Within PET-MAD-S 1.6 (machine-learned potential), neutral antisite Si on the C sublattice (SiC) (next to 3 Si and 1 Ta) in TaSiC2 in P63mc (32-atom cell, from the pure elements) is found to have a formation enthalpy of 2.69 eV.
Within PET-OMat-S (machine-learned potential), an In dopant on a Nb site (InNb) in NbWS2Se2 in P3m1 (1 in 4) (remark: doubtful: it includes the strain energy of another functional's geometry) is found to have a substitution energy of 3.46 eV.
Within HSE06 hybrid DFT, ordered Sr3Mg0.5Cd0.5IrO6 in R32 is found to have a magnetic moment per atom of 0.09 μ_B/atom.
Within DFT (PBEsol), the (110) surface of Fe3Sn in Fm-3m (4.2 Å film) is found to have a near-Fermi-level density of states (DOS, window half-width ≈ 0.2 eV) of 0.905 states/eV per atom, a spin polarization near EF of -29.16 % and a largest local magnetic moment (spin contribution) of 2.434 μB.